Calculated properties

| Formula | Symmetry | System | Functional | Remark | Highest optical phonon frequency at Γ [1/cm] |
|---|---|---|---|---|---|
| Lu2Zn2AsSbO2 | #99 | - | r²SCAN | without LO-TO splitting | 507 |
| MgMoN2 | P63/mmc | at 3 GPa | PET-OMAD-S (machine-learned potential) | without LO-TO splitting | 804 |
| C2F6O3 | #2 | at 4.5 GPa | r2SCAN+D3(BJ) | without LO-TO splitting | 1300 |
| SrAg2SiTe4 | #23 | - | PET-OMat-S (machine-learned potential) | without LO-TO splitting | 337 |
| AsCl2Br | #1 | at 8 GPa | PET-OMat-S+D3(BJ) (machine-learned potential) | without LO-TO splitting | 339 |
| Zr6Al2GaC3 | #12 | - | r²SCAN | without LO-TO splitting | 582 |
| CdSnSb2 | I-42d | - | SG4 | without LO-TO splitting | 179 |
| CoPdZn10 | #12 | - | PET-OMat-S (machine-learned potential) | without LO-TO splitting | 212 |